| Formula | Symmetry | System | Method | Result |
|---|---|---|---|---|
| InLaPd | P31m, no. 157 | neutral Pd antisite on the La site (PdLa), 27-atom cell | r2SCAN+SOC | near-Fermi-level density of states (DOS, window half-width ≈ 0.4 eV) 0.623 states/eV per atom |
| Al₂RhW | Cmmm, no. 65 | - | MS-PBEl | near-Fermi-level density of states (DOS, window half-width ≈ 0.4 eV) 0.515 states/eV per atom |
| Mo3VS4Te4 | Pm | As substituting for Te (site 3 of 4), 1 in 8 | BEEF-vdW | near-Fermi-level density of states (DOS, window half-width ≈ 0.4 eV) 0.575 states/eV per atom |
| AgIn₂Sc₃ | P3̄m1, no. 164 | - | DFT (PBEsol) | near-Fermi-level density of states (DOS, window half-width ≈ 0.4 eV) 0.833 states/eV per atom |
| Ta3NbV2C3 | Cm | - | r2SCAN meta-GGA | near-Fermi-level density of states (DOS, window half-width ≈ 0.4 eV) 0.382 states/eV per atom |
| SrAg2Al5 | Immm | neutral Al vacancy (2-fold site), 32-atom cell | HSE06 hybrid DFT | near-Fermi-level density of states (DOS, window half-width ≈ 0.4 eV) 0.259 states/eV per atom |
| Ir₂Mo₅VZr₄ | Amm2, no. 38 | - | DFT (PBEsol) | near-Fermi-level density of states (DOS, window half-width ≈ 0.4 eV) 0.820 states/eV per atom; energy relative to the composition-weighted average of Zr₂V₃Ir and Zr₂Mo₃Ir in their P63/mmc forms -9.479 meV atom⁻¹ |
| Ti2TaNi2Al5 | P4/mbm | - | HSE06 hybrid DFT | near-Fermi-level density of states (DOS, window half-width ≈ 0.4 eV) 0.456 states/eV per atom |
| AgBa₃Cu₂In₃Mg₆ | Fmm2, no. 42 | - | DFT (PBEsol) | near-Fermi-level density of states (DOS, window half-width ≈ 0.4 eV) 0.633 states/eV per atom |
| Cu₄Hf₃Si₂ | P6̄2m, no. 189 | Ni substitutional on Cu (NiCu) (12-fold site), 1 in 12 | r2SCAN meta-GGA | near-Fermi-level density of states (DOS, window half-width ≈ 0.4 eV) 0.324 states/eV per atom |
| CaLa₂Pd₃ | P4/mmm, no. 123 | Y substitutional on La (YLa), 1 in 8 | HSE06 hybrid DFT | near-Fermi-level density of states (DOS, window half-width ≈ 0.4 eV) 0.502 states/eV per atom |
| AlAs₆In₅ | P1̄, no. 2 | - | r2SCAN meta-GGA | near-Fermi-level density of states (DOS, window half-width ≈ 0.4 eV) 0.472 states/eV per atom |